Simulation summary

Formula; Case; Functional; Remark; net Bader charge of the tantalum atom in the ground state [e]; Bader charge on Ta in the core-hole state, including the charge of the hole [e]
clean cubic TaN(100) in a distorted geometry; "surface Ta atom (bonded to 5 N, and to Cl of the adsorbate; 0.7 Å below the adsorbate-free surface's top heavy atom; one of 2 alike) beside intact adsorbed TaCl5, adsorbate coverage of 0.65 per nm²"; r2SCAN on r2SCAN+rVV10 geometries; "the thin slab distorts; the surface is metastable, as it has a lower form"; 1.96; 1.47